Computed values

- rhombohedral Al$_{2}$YLaO$_{6}$ (R32, #155): HSE06@PBE computed bandgap 6.6 eV